DFT results

h-BN (#194), C–C complex (C(B)–C(N)), at the measured lattice, charge +1, C2v symmetry by RPBE -> mean distance from C to 2 N neighbours (for the defect's C nearest to N) 1.380 Å, bond length C-C (at the defect) 1.415 Å
beta-N4Si3, C–Hf complex (C(Si)–Hf(Si)), charge -3, C1 symmetry by DFT (r2SCAN) (remark: the defect has a further local mode, which wasn't calculated) -> mean distance from C to 2 N neighbours (for the defect's C) 1.406 Å, net spin moment 1 μB